First-principles data

gaseous ReI, name: rhenium monoiodide; ωB97M-V//ωB97X-D3(BJ) (remark: not checked against measurements; a ground state's spin is unsure; probably a little low, as the bonds to iodine come out too short); EA_vert 2.04 eV
gaseous RhCl2Br, name: bromodichlororhodium; B2GP-PLYP-D3(BJ)//ωB97X-D3(BJ) (remark: not checked against measurements; a ground state's spin is unsure; spin-contaminated); EA_vert 2.79 eV
gaseous MoO2I, name: iododioxomolybdenum; ωB97M-V//ωB97X-D3(BJ) (remark: not checked against measurements; spin-contaminated; probably a little low, as the bonds to iodine come out too short); EA_vert 2.33 eV
gaseous RhI, name: rhodium monoiodide; PBE0-D3(BJ)//ωB97X-D3(BJ) (remark: not checked against measurements; probably a little low, as the bonds to iodine come out too short); EA_vert 1.57 eV; vertical detachment energy of the anion 1.57 eV
gaseous NbS, name: niobium monosulfide; ωB97M-V//ωB97X-D3(BJ) (remark: not checked against measurements; spin-contaminated); EA_vert 1.24 eV
gaseous GeI3, name: triiodogermyl radical; CCSD(T)//ωB97X-D3(BJ) (remark: not checked against measurements; probably a little low, as the bonds to iodine come out too short); EA_vert 2.98 eV; vertical detachment energy of the anion 4.04 eV
gaseous TaI4, name: tantalum tetraiodide; CCSD(T)//ωB97X-D3(BJ) (remark: not checked against measurements; probably a little low, as the bonds to iodine come out too short); EA_vert 2.06 eV; vertical detachment energy of the anion 2.41 eV
gaseous CoI, name: cobalt monoiodide; B2GP-PLYP-D3(BJ)//ωB97X-D3(BJ) (remark: not checked against measurements; an electronic state is unsure; probably a little low, as the bonds to iodine come out too short); EA_vert 0.78 eV